Computed values

[r²SCAN+rVV10 on r²SCAN geometries] ZrAl3 in I4/mmm, brittle cleavage parallel to the (110) crystallographic plane, D0₂₃ structure, one plane's atoms apportioned to both separated surfaces, each with Al outermost (remark: not checked against measurements; r2SCAN probably overstates the clean faces' magnetism; this cut was chosen for its relaxed work, and a flat one may break fewer bonds): ideal work of separation W_sep to create two unrelaxed surfaces = 4.18 J/m², ideal cleavage strength (rigid separation, estimated at the opening where the r2SCAN stress peaks) = 25.0 GPa
[PBEsol on rescaled r²SCAN geometries] LiNbO3 in R3c, brittle cleavage parallel to the (10-10) crystallographic plane, LiNbO3-type structure, a corrugated cut whose sides interlock by 0.24 Å, with O outermost on one side and Li and O on the other (remark: not checked against measurements; a lower magnetic state may have been missed; may depend on the slab's thickness): ideal work of separation W_sep to create two unrelaxed surfaces = 5.25 J/m²
[RPBE on rescaled r²SCAN geometries] RuO2 in P42/mnm, brittle cleavage parallel to the (001) crystallographic plane, tetragonal rutile structure, split between adjacent atomic planes spaced 1.55 Å apart, each face exposing both ruthenium and oxygen (remark: not checked against measurements; alternating moments, which are left out, would lower it): ideal work of separation W_sep to create two unrelaxed surfaces = 3.85 J/m², ideal cleavage strength (rigid separation, estimated at the opening where the r2SCAN stress peaks) = 37.6 GPa